formula; system; method; remark; result
tin on gallium's site with extra fluorine near the interface of amorphous SiO2 on amorphous InGaZnO4, model 2; 2.5 Å from interface 1 on the amorphous InGaZnO4 side; r²SCAN; "one site in one model; one charge is only metastable; includes a wider rearrangement of the stack; the same calculation in HSE06 missed its lab check"; transition level above valence band of amorphous InGaZnO4 (+1/0) -2.67 eV
O vacancy with added H and F near the interface of amorphous Al2O3 on amorphous InGaZnO4; 0.7 Å from interface 2 on the amorphous InGaZnO4 side; TASK; "one site in one model; one charge is only metastable; the glass itself may hold the carrier; an unsure charge correction; the same calculation in HSE06 missed its lab check"; transition level above valence band of amorphous InGaZnO4 (+2/0) 2.67 eV